- Mo (Im-3m), free-standing 0.75 nm diameter [100] nanowire, 9 atoms per repeat, 300 K, current along the wire: RPBE on rescaled r²SCAN geometries (remark: not checked against measurements; functionals differ widely on its moments) ballistic conductance (Fermi level shifted by -0.2 eV) 12.0 G₀, ballistic conductance (Fermi level shifted by -0.1 eV) 13.0 G₀, ballistic conductance (Fermi level shifted by +0.1 eV) 12.0 G₀, ballistic conductance (Fermi level shifted by +0.2 eV) 9.35 G₀